First-principles data

tetragonal SiC3 [P-4m2, #115] / MS2 (remark: doubtful: the cell and its end members may not have kept one structure) / energy of mixing from C and Si in the Fd-3m structure 457.9 meV/atom